Task: estimate the TPSS result for trigonal TiMoN in P3m1, #156 (using the TiMoC cell parameters).
Answer: density of states within about 0.2 eV of the Fermi energy 0.464 states/eV per atom and average Fermi velocity 4.693 10⁵ m/s

Q: What does PBE give for tetragonal Pb2ZrTiO6 in P4/mmm, #123?
A: The computed band gap is 1.64 eV.

Q: What does PBE give for rhombohedral Ta2Nb3C5 in R-3m, #166?
A: The density of states within about 0.2 eV of the Fermi energy is 0.371 states/eV per atom.

Q: What does PET-OMAD-S+D3(BJ) (machine-learned potential) give for trigonal MgGeNP in P3m1, #156 (+2% [11-20] uniaxial strain)?
A: The atomic volume is 16.4 Å^3/atom.

Task: estimate the PBE0@PBE result for a 2D sheet of Bi2S3 (strained +2% along both in-plane axes).
Answer: EA 5.10 eV

Task: estimate the GFN1-xTB (tight binding) result for Ga4P3As in Cm (-3% uniaxial strain along [010]).
Answer: strain-induced change in total energy 6.675 meV/atom and stress along the uniaxial loading direction (positive for tension) -3.203 GPa

Task: estimate the PBE result for Ge2Si5C5 in Cm (at 3 GPa) (remark: doubtful).
Answer: density of states within about 0.4 eV of the Fermi energy 0.132 states/eV per atom

Q: What does EAM (force field) give for Fe2PdNi in Pmm2?
A: The atomic volume is 12.5 Å^3/atom.